Computed values

Compound; Space group; Functional; Result
Al₂BNP₂; #8; DFT (r2SCAN); "ρ 2.793 g/cm^3; average nearest-neighbour interatomic distance 1.852 Å; a-axis length 11.20 Å; cell length b 3.370 Å; c-axis lattice parameter 4.871 Å; β (conventional cell) 114.6 deg"
MnAg₂SnTe₄; #121; DFT (r2SCAN); "ρ 5.660 g/cm^3; average nearest-neighbour interatomic distance 2.767 Å; a-axis length 6.369 Å; c-axis lattice parameter 13.02 Å; Mn-site bond length averaged over the 4 nearest neighbours 2.756 Å"
Sr2PtAu3; R-3m; DFT (r2SCAN); "ρ 12.09 g/cm^3; average nearest-neighbour interatomic distance 2.994 Å; a-axis length 5.747 Å; c-axis lattice parameter 13.85 Å; Au-site bond length averaged over the 6 nearest neighbours 2.863 Å"
CsNa₂RhCl₆; #148; DFT (r2SCAN); "ρ 2.651 g/cm^3; average nearest-neighbour interatomic distance 2.555 Å; a-axis length 6.672 Å; c-axis lattice parameter 24.10 Å; Na-site bond length averaged over the 6 nearest neighbours 2.769 Å"
Sr₂Ca₂Mg₂P₂BiSb; #8; DFT (r2SCAN); "ρ 3.986 g/cm^3; average nearest-neighbour interatomic distance 2.810 Å; a-axis length 16.86 Å; cell length b 4.444 Å; c-axis lattice parameter 7.746 Å; β (conventional cell) 90.36 deg"
Ni₃PdCd₈; #221; DFT (r2SCAN); "ρ 8.312 g/cm^3; average nearest-neighbour interatomic distance 2.664 Å; a-axis length 6.181 Å; Cd-site bond length averaged over the 10 nearest neighbours 2.925 Å"
Cu₃Al₅; #42; DFT (r2SCAN); "ρ 4.843 g/cm^3; average nearest-neighbour interatomic distance 2.613 Å; a-axis length 5.420 Å; cell length b 7.505 Å; c-axis lattice parameter 10.98 Å; Cu-site bond length averaged over the 12 nearest neighbours 2.682 Å"
Rb₂K₂Sr₃CaBi₄; #42; DFT (r2SCAN); "ρ 4.176 g/cm^3; average nearest-neighbour interatomic distance 3.416 Å; a-axis length 11.33 Å; cell length b 11.33 Å; c-axis lattice parameter 17.20 Å; average distance from the Bi site to the atoms in its nearest-neighbour shell 3.503 Å"